Computed values

decomposition of surface-bound HCHO to surface-bound CH2 and O on Mo(110) with 3.6 coadsorbed PF3 per nm², 1.12 nm² of surface per periodic cell / harmonic transition-state theory on rev-vdW-DF2 (remark: this method missed its lab check on clean surfaces' barriers; any barrier to entering the layer is left out) / log10 of the unblocked reaction probability per gas-surface encounter at 300 °C (no blocking by the layer) 0.0